Q: What does GGA-PBEsol give for a (100) slab of Sr₂ZnSb₂ (strontium zinc antimonide) (Cmc2₁) (6.9 Å slab)?
A: The surface energy σ is 0.78 J m⁻².

Task: estimate the optB88-vdW result for a (001) slab of Hf-Zr-Cu compound HfZrCu₃ (Cmcm) (8.4 Å slab) (remark: doubtful: it includes the strain energy of another functional's geometry).
Answer: surface energy σ 1.94 J m⁻²

Q: What does r2SCAN+D3(BJ)-ATM give for a (10-10) slab of TaWN (tantalum tungsten nitride) (P31m) (18.0 Å slab)?
A: The surface energy σ is 2.93 J m⁻².

Task: estimate the PET-OMAD-S (machine-learned potential) result for a (11-20) slab of hafnium disilicide (HfSi₂) (P6₂22) (10.6 Å slab).
Answer: surface energy σ 1.81 J m⁻²

Task: estimate the GGA-PBEsol result for the (110) surface of HfZrO4 (I41/amd) (7.1 Å film).
Answer: surface energy σ 1.33 J m⁻²

Task: estimate the r2SCAN+D3(BJ)-ATM result for a (100) slab of Sr-Pd-Zn-Al compound SrPd₂ZnAl (I-4m2) (8.3 Å slab).
Answer: surface energy σ 1.20 J m⁻²

Task: estimate the r²SCAN result for the (010) surface of Ge3Se4 (C2/m) (7.4 Å film).
Answer: surface energy σ 0.16 J m⁻²

Task: estimate the rev-vdW-DF2 result for a (110) slab of V₃W₃N₄ (vanadium tungsten nitride) (P4mm) (8.2 Å slab) (remark: doubtful: it includes the strain energy of another functional's geometry).
Answer: surface energy σ 1.99 J m⁻²

Task: estimate the GGA-PBEsol result for the (010) surface of SrV2O6 (C2/m) (5.4 Å film).
Answer: surface energy σ 0.54 J m⁻²

Task: estimate the HSE result for a (100) slab of La-Sc-Rh compound LaSc₂Rh₉ (C2/m) (8.4 Å slab) (remark: doubtful: it includes the strain energy of another functional's geometry).
Answer: surface energy σ 1.83 J m⁻²

Q: What does HISS give for a (010) slab of Au-Bi compound AuBi (Fddd) (9.1 Å slab) (remark: doubtful: it includes the strain energy of another functional's geometry)?
A: The surface energy σ is 0.52 J m⁻².

Task: estimate the DFT-LDA result for a (11-20) slab of cadmium carbodiimide (CdCN₂) (R-3m) (5.3 Å slab) (remark: doubtful: it includes the strain energy of another functional's geometry).
Answer: surface energy σ 0.62 J m⁻²

Q: What does BEEF-vdW give for a (110) slab of Ti-Fe-In compound TiFe₂In (P4/mmm) (6.4 Å slab) (remark: doubtful: it includes the strain energy of another functional's geometry)?
A: The surface energy σ is 1.48 J m⁻².

Q: What does r2SCAN+rVV10 give for a (010) slab of Ca-Cu-Sn compound Ca₂Cu₂Sn (C2/c) (11.2 Å slab)?
A: The surface energy σ is 1.00 J m⁻².

Q: What does GGA-PBEsol give for a (010) slab of Ir-Co-Ni-Al compound IrCoNiAl₃ (Amm2) (6.2 Å slab)?
A: The surface energy σ is 1.99 J m⁻².

Task: estimate the DFT-LDA result for a (001) slab of Ti₃Zn₂N (titanium zinc nitride) (P4₁32) (8.4 Å slab) (remark: doubtful: it includes the strain energy of another functional's geometry).
Answer: surface energy σ 2.50 J m⁻²